monoclinic NbMoSe₅ (P2₁/m), keeping the NbCrSe₅ lattice / LDA / density of states within about 0.4 eV of the Fermi level: 0.292 states/eV per atom
orthorhombic Sc₈AsP₅S₂ (Immm) / r²SCAN / density of states within about 0.4 eV of the Fermi level: 0.241 states/eV per atom
hexagonal Cu₁₀AlIn (P6̄2m) / SCAN+rVV10 / density of states within about 0.4 eV of the Fermi level: 0.265 states/eV per atom
orthorhombic Y₂ScHf₃Ir₆ (Immm) / optB88-vdW / density of states within about 0.4 eV of the Fermi level: 0.646 states/eV per atom
orthorhombic Zr₂MnIr₂CuAl₂ (Fmm2), +2.25% biaxial (100) strain at constant perpendicular cell length / r²SCAN / density of states within about 0.4 eV of the Fermi level: 0.405 states/eV per atom / energy relative to the unstrained cell: 19.32 meV/atom / mean in-plane stress, positive in tension: 8.669 GPa
trigonal SrCoPdO₆ (P3̄1m), ε_[0001] = +1%, uniaxial / optPBE-vdW (remark: doubtful: a missing or small moment may come from starting with too little spin, or none) / density of states within about 0.4 eV of the Fermi level: 0.698 states/eV per atom / spin polarisation near the Fermi level: -20.59 %
L12 PtNi3 (Pm-3m), no spin / GGA-PBEsol / density of states within about 0.4 eV of the Fermi level: 2.043 states/eV per atom / energy relative to the ferromagnetic start: 40.06 meV per Ni atom
monoclinic Ca₃MgB₁₆ (Pm) / rMS-RPBEl / density of states within about 0.4 eV of the Fermi level: 0.023 states/eV per atom
Fe7InCN (F-43m) / SCAN+rVV10 / density of states within about 0.4 eV of the Fermi level: 0.685 states/eV per atom / spin polarisation near the Fermi level: -55.83 % / largest spin moment on one atom: 3.147 μB
triclinic HfTiZr₂O₂ (P1) / HSE / density of states within about 0.4 eV of the Fermi level: 0.247 states/eV per atom
cubic BaWO₃ (Pm3̄m), keeping the SrWO₃ lattice / GGA-PBEsol / density of states within about 0.4 eV of the Fermi level: 0.312 states/eV per atom
MoRu12 (Im-3) / HSE / density of states within about 0.4 eV of the Fermi level: 0.841 states/eV per atom
triclinic Zr₂VCo₂Cu (P1) / HSE / density of states within about 0.4 eV of the Fermi level: 0.681 states/eV per atom
cubic SrIn₅O₈ (F4̄3m) / N12 / density of states within about 0.4 eV of the Fermi level: 0.095 states/eV per atom
monoclinic La₈Sb₃As₂S₃ (C2/m), ε_[001] = +0.5%, uniaxial / GGA-PBEsol / density of states within about 0.4 eV of the Fermi level: 0.383 states/eV per atom / energy relative to the unstrained cell: 0.173 meV/atom / uniaxial stress, positive in tension: 0.387 GPa
TiVSn2S8 (P-3m1), -2.4% biaxial strain in the (0001) plane / rVV10 / density of states within about 0.4 eV of the Fermi level: 0.281 states/eV per atom / spin polarisation near the Fermi level: 56.57 % / largest spin moment on one atom: 1.084 μB / energy relative to the unstrained cell: 11.57 meV/atom / mean in-plane stress, positive in tension: -3.871 GPa
orthorhombic VW₃Se₈ (Pmm2), biaxially strained by -1.5% in the (010) plane / r2SCAN+D3(BJ) / density of states within about 0.4 eV of the Fermi level: 0.281 states/eV per atom / energy relative to the unstrained cell: 6.821 meV/atom / mean in-plane stress, positive in tension: -3.679 GPa
trigonal NbTi₃Se₆Te₂ (P3m1) / r2SCAN+D3(BJ) / density of states within about 0.4 eV of the Fermi level: 0.508 states/eV per atom
monoclinic Mg₅ZrTa₃ (C2/m), C2/m atomic arrangement with 50% mixed pairs / GGA-PBEsol / density of states within about 0.4 eV of the Fermi level: 0.608 states/eV per atom / energy relative to the Imm2 order: 1.286 meV/atom
monoclinic Hf₃V₄N₇ (C2/m) / vdW-DF2 / density of states within about 0.4 eV of the Fermi level: 0.333 states/eV per atom
tetragonal MnCu₅Al (P4/mmm), keeping the MnAu₅Al lattice / HSE12 / density of states within about 0.4 eV of the Fermi level: 0.280 states/eV per atom / largest spin moment on one atom: 4.765 μB
orthorhombic Fe₆GaAl₅ (Cmmm), moments aligned ferromagnetically / GGA-PBEsol / density of states within about 0.4 eV of the Fermi level: 1.132 states/eV per atom / spin polarisation near the Fermi level: -58.25 % / largest spin moment on one atom: 0.873 μB
trigonal Au₂SnBi (P3m1), keeping the Cu₂SnBi lattice / MGGAC / density of states within about 0.4 eV of the Fermi level: 0.324 states/eV per atom
triclinic C₁₈H₁₂AuS₁₂ (P1̄) / r2SCAN+D3(BJ) / density of states within about 0.4 eV of the Fermi level: 0.122 states/eV per atom
orthorhombic Nb₁₁Ta (Cmmm) / WC / density of states within about 0.4 eV of the Fermi level: 1.429 states/eV per atom
Zr2TiPt4Si4 (Immm), -2.4% uniaxial strain along [010] / r2SCAN+SOC / density of states within about 0.4 eV of the Fermi level: 0.335 states/eV per atom
orthorhombic Co₄RhNiAl₆ (Imm2), ε_[001] = -1%, uniaxial / HSE12s / density of states within about 0.4 eV of the Fermi level: 0.291 states/eV per atom / spin polarisation near the Fermi level: -22.05 % / largest spin moment on one atom: 1.624 μB
orthorhombic In₅GaN₄Sb₂ (Pmm2) / LDA / density of states within about 0.4 eV of the Fermi level: 0.162 states/eV per atom
orthorhombic MnRh₅Ga₆ (Immm), keeping the MnCo₅Ga₆ lattice / r²SCAN / density of states within about 0.4 eV of the Fermi level: 0.267 states/eV per atom
RhCo2Ni8 (C2/m), -2.4% biaxial strain in the (010) plane / WC / density of states within about 0.4 eV of the Fermi level: 1.333 states/eV per atom / spin polarisation near the Fermi level: -50.34 % / largest spin moment on one atom: 1.745 μB
rhombohedral TaWCo₉Cu (R3m) / LDA / density of states within about 0.4 eV of the Fermi level: 1.237 states/eV per atom / spin polarisation near the Fermi level: -40.10 % / largest spin moment on one atom: 1.246 μB
tetragonal La₄SbS₇ (P4̄m2), keeping the La₄AsS₇ lattice / HISS / density of states within about 0.4 eV of the Fermi level: 0.167 states/eV per atom